DFT results

Formula & System & Theory & Remark & Result \\
\hline
surface reaction HCOOH(ads) → HCOO(ads) + H(ads) on Ru(0001) precovered with 1.3 ethylcyclopentadienyl groups per nm² & 1.59 nm² cell & rev-vdW-DF2 & this method missed its lab check on clean surfaces' barriers & forward activation barrier from the adsorbed reactant 0.15 eV; E$_{a}$ of the reverse step, with the products adsorbed apart as the reference 1.35 eV \\
PO* → O* + P* on the Si-terminated IrSi(011) surface (b < a < c setting) & - & RPBE//rev-vdW-DF2 & - & forward activation barrier from the adsorbed reactant 1.27 eV \\